First-principles data

With DFT (r2SCAN), we obtain for Ag4Zn (R-3m) a shortest Ag–Zn distance of 2.75 angstrom and a shortest Ag–Ag distance of 2.89 angstrom.
Calculations on MgMnV2O6 (Cm, #8) with r2SCAN+U yield a shortest V–O distance of 1.64 angstrom, a shortest Mg–O distance of 1.96 angstrom and a shortest Mn–O distance of 1.98 angstrom.